Crystal & Symmetry & Case & Method & Tensile surface stress averaged over directions [N/m] \\
\hline
TbMn6Sn6 & P6/mmm & (10-11) surface, ending in 2 Sn over 3 Mn & r²SCAN & 1.3 \\
C$_3$Ca$_4$N$_2$Ni$_3$(001) slab & C2/m, No. 12 & top layer Ca, then N & r²SCAN & -0.7 \\
B2 iron monosilicide(100) slab & - & top layer half a layer of Si, then Fe & r²SCAN & 0.2 \\
CuP$_2$Sm(105) slab & I4/mmm, No. 139 & top layer half a layer of P, then Cu & r²SCAN & 0.4 \\
CrB-type GaLa(001) slab & Cmcm, No. 63 & top layer GaLa, then GaLa & r²SCAN & 1.0 \\
PdSbSe(110) slab & P2$_1$3, No. 198 & top layer Se, then Pd$_2$SbSe & r²SCAN & 1.5 \\
CoPt3 & Pm-3m & (111) surface, ending in CoPt3 over CoPt3 & r²SCAN & 3.5 \\
AuO$_2$Sc(01$\bar{1}$2) slab & R$\bar{3}$m, No. 166 & top layer O, then AuSc & r²SCAN & 0.5 \\
FeSb$_2$Zr$_6$(10$\bar{1}$0) slab & P$\bar{6}$2m, No. 189 & top layer Zr, then Sb & r²SCAN & -0.3 \\
CuLi$_2$O$_8$W$_2$(101) slab & P$\bar{1}$, No. 2 & top layer O, then Li & r²SCAN & 0.3 \\
CsK$_2$(10$\bar{1}$1) slab & P6$_3$/mmc, No. 194 & top layer half a layer of K, then 2 K & r²SCAN & 0.1 \\
Zr2Cr4Si5 & Ibam & (010) surface, ending in Si over Cr & r²SCAN & 1.1 \\
Al$_7$Sr$_8$(110) slab & P2$_1$3, No. 198 & top layer Sr, then Sr (out of SrAl), Sr, Al (out of SrAl) and 2 Al & r²SCAN & 0.2 \\
Ba$_2$Bi$_2$O$_5$(10$\bar{1}$) slab & P2$_1$/c, No. 14 & top layer BaO, then Bi & r²SCAN & 0.1 \\
LiMg$_2$Tl(100) slab & Fm$\bar{3}$m, No. 225 & top layer half a layer of Mg, then LiTl & r²SCAN & 0.9 \\
CaSiSr(100) slab & Pnma, No. 62 & top layer Sr, then Ca & r²SCAN & 1.0 \\
BaSb$_2$Zn$_2$(001) slab & Pnma, No. 62 & top layer Ba, then Sb & r2SCAN+rVV10 & -0.3 \\
YAsTe & Pnma & (101) surface, ending in YTe over Te & r2SCAN+rVV10 & 0.7 \\
Cs3AlTe3 & P21/c & (100) surface, ending in Cs over CsTe & r2SCAN+rVV10 & 0.1 \\
B$_4$OsTm(100) slab & Pbam, No. 55 & top layer B (out of TmOsB), then B, TmOs (out of TmOsB) and B & r²SCAN & 1.6 \\
NbSi(010) slab & Cmcm, No. 63 & top layer Nb, then Si & r²SCAN & 4.6 \\
trichromium dicarbide(130) slab & Cmcm, No. 63 & top layer Cr, then C & r²SCAN & 3.8 \\
CuTi2S4 & R-3m & (0001) surface, ending in half a plane of Ti over Cu and 4 S & r²SCAN & -1.1 \\
AlCa$_8$Ga$_2$(010) slab & C2/m, No. 12 & top layer AlCa8Ga2, then AlCa8Ga2 & r²SCAN & 0.4 \\